{"formula": "InAs (indium(III) arsenide)", "case": "B replacing In, uncharged defects, concentration 1×10^20 cm^-3", "xc": "r2SCAN + T-matrix and Boltzmann transport", "remark": "this method missed its lab check; the host's gap nearly or wholly closes in this functional", "drop in κ_lat at T = 300 K [%]": 38, "increase in inverse thermal conductivity at 300 K [m K/kW]": 25}
{"formula": "NbSi2 (niobium disilicide)", "sg": "P6222", "case": "Nb self-interstitial", "xc": "r2SCAN + transition-state theory with r2SCAN vibrations", "remark": "this method missed its lab check on diffusion in compounds", "log10 of the defect diffusion coefficient along the c axis in cm²/s at 300 °C": -10.4}
{"formula": "amorphous phase of In-Ga-Zn-O with 3:1:2 cation stoichiometry", "case": "Ga atom (bonded to 4 O; 2.82 Å from the defect) at interstitial H (charge -1; as a hydroxyl; nearest metals Zn at 2.3 Å, Ga at 2.4 Å, Zn at 2.7 Å, In at 2.8 Å and Ga at 2.8 Å)", "xc": "HSE06 on r2SCAN geometries", "remark": "such values missed their lab check; a learned potential made the glass; it may ionize in a larger cell; metals trap two of the electrons, and in HSE06 such forms are almost never as stable as charge +1; includes a lasting rearrangement of the glass; the sign means little, as η is near 1", "gallium-71 quadrupolar coupling C_Q [MHz]": -11.2}
{"formula": "amorphous indium zinc oxide with an atomic In:Zn ratio of 1:5", "case": "O atom (bonded to 4 Zn; 2.78 Å from the defect) at interstitial H (charge -1; as H on metal; nearest metals Zn at 1.6 Å, Zn at 1.7 Å, Zn at 2.4 Å, Zn at 2.6 Å and Zn at 3.1 Å)", "xc": "HSE06 on r2SCAN geometries", "remark": "such values missed their lab check; a learned potential made the glass; usually not the lowest form at this charge", "C_Q (e²qQ/h) of ¹⁷O [MHz]": 1.02}